Computed values

a Se vacancy near the interface of amorphous Al2O3 on monolayer WSe2, 1.6 Å into the monolayer WSe2 from interface 1 by HSE06+D3(BJ) (remark: one site in one model; shallow levels aren't counted; includes a wider rearrangement of the stack) => charge state of lowest formation energy for EF at the WSe₂ monolayer VBM 0.00 e, q_stable (EF = E_CBM of monolayer WSe₂) -1 e
V_Se+Cl near the a-HfO₂/1L-WSe₂ interface, d = 1.6 Å from interface 1 into ML WSe₂ by HISS (remark: one site in one model; shallow levels aren't counted; its depth differs with its charge) => charge state of lowest formation energy for EF at the WSe₂ monolayer VBM 1 e, q_stable (EF = E_CBM of monolayer WSe₂) -2 e